According to LDA (VWN), rhombohedral Sc₂CI₂ in R-3m (C2/m starting geometry) has a calculated band gap of 0.00 eV.